DFT results

Fe<sub>13</sub>CoIr<sub>2</sub> in P4/mmm, No. 123 was studied in LDA, where its mean density of states in a window of roughly ±0.4 eV centred on E<sub>F</sub> equals 0.935 states/eV per atom, its DOS spin polarization near E<sub>F</sub> equals 4.87 % and its largest on-site spin moment equals 2.493 Bohr magnetons. NbS2 in P63/mmc (-3% uniaxial strain along [11-20], other dimensions held) was studied in rVV10, where its mean density of states in a window of roughly ±0.4 eV centred on E<sub>F</sub> equals 0.589 states/eV per atom, its strain energy E<sub>s</sub> equals 9.418 meV/atom and its uniaxial tensile stress (negative in compression) equals -5.420 GPa. Within SCAN, NiAu<sub>2</sub> in I4/mmm, No. 139 is found to have a mean density of states in a window of roughly ±0.4 eV centred on E<sub>F</sub> of 1.123 states/eV per atom. Within r2SCAN, Sc8Pt4Cu2ZnCd in P2/m (-0.8% biaxial strain in the (001) plane) is found to have a mean density of states in a window of roughly ±0.4 eV centred on E<sub>F</sub> of 0.578 states/eV per atom, a strain energy E<sub>s</sub> of 1.381 meV/atom and a ⟨σ<sub>∥</sub>⟩ (tension positive) of -1.575 GPa.